Calculated properties

Formula; Symmetry; Method; Result
FePt5Zn4; P4/mmm; DFT-PBEsol; "mean density of states in a window of roughly ±0.2 eV centred on E_F 0.375 states/eV per atom; spin polarization near E_F -32.33 %; largest local spin magnetic moment μ_spin 2.981 μ_B; magnetocrystalline anisotropy energy E_MCA (positive favors an easy axis) -0.129 meV atom⁻¹; magnetocrystalline anisotropy energy density (positive for an easy axis) -1.483 MJ/m³; m_L (most magnetic element) 0.071 μ_B"
Ag2ZnSiS4; Pc, #7; DFT-r2SCAN; m_h* (harmonic average over directions) 0.907 mₑ
ordered MoBr3.5Cl0.5; Cm, #8; DFT-HSE06; magnetic moment per atom 0.20 μB per atom
B5P3As2; C2, #5; DFT-PBEsol; computed lowest direct band-gap energy E_dir 2.015 eV